Computed values

compound	space group	system	theory	remark	result
NaCl-type GdS	-	(110) slab, film 5.9 angstroms in thickness	PBEsol	not the ground state	average distance from each atom to its closest neighbor 2.709 Å; geometric slab thickness excluding atomic radii 3.987 Å; minimum distance between any two atoms 2.652 Å
2H-TaS2	-	free-standing 2D crystal, layer count 3	PBE+D3(BJ)	-	average distance from each atom to its closest neighbor 2.468 Å; z_max − z_min of the atomic positions 15.18 Å; average interlayer distance d 6.022 Å
monoclinic ZrO2	P21/c	(010) slab, film 10.5 angstroms in thickness	PBE	-	average distance from each atom to its closest neighbor 2.039 Å; geometric slab thickness excluding atomic radii 9.452 Å; minimum distance between any two atoms 1.920 Å
PtPdSi2	P21/m	(010) slab, film 5.3 angstroms in thickness	PBEsol	-	average distance from each atom to its closest neighbor 2.382 Å; geometric slab thickness excluding atomic radii 3.422 Å; minimum distance between any two atoms 2.356 Å